At the HSE06 on r2SCAN geometries level, P replacing As at a full screw dislocation in gallium arsenide (GaAs) (F-43m) (Burgers vector 1/2⟨110⟩, line along ⟨110⟩, core structure: glide set, reconstructed with a double period, one defect per 16.0 Å of line) (remark: not checked against measurements) shows a most stable charge state at the dislocation core with the Fermi level at mid-gap of 0.00 e, a stable q (bulk site, EF − EV = Eg/2) of 0.00 e and a charge transition level ε(0/-1) at the dislocation core, relative to the bulk VBM of 1.10 eV.
According to HSE06 on r2SCAN geometries, He interstitial at the perfect screw dislocation in Si (Fd-3m) (Burgers vector 1/2⟨110⟩, line along ⟨110⟩, core structure: glide set, reconstructed with a double period, one defect per 15.4 Å of line) (remark: not checked against measurements) has a most stable charge state at the dislocation core with the Fermi level at mid-gap of 0.00 e and a stable q (bulk site, EF − EV = Eg/2) of 0.00 e.